Computed values

rhombohedral SbCN3 (R-3c) was studied in hybrid DFT (HSE06), where its ΔEf equals 0.42 eV atom⁻¹.